Computed values

We ran r2SCAN meta-GGA on the magnesium manganese sulfide MgMnS2 [R3m] and found that its E_f is -1.4 eV per atom.
When the yttrium platinum fluoride YPtF7 [P21/c] is calculated with r2SCAN meta-GGA, the dE_g/dP is 30.8 meV/GPa, the computed bandgap volume deformation potential αV is -1.68 eV, the computed volume deformation potential of the minimum direct band gap is -1.96 eV and the hydrostatic bulk modulus is 54.7 GPa.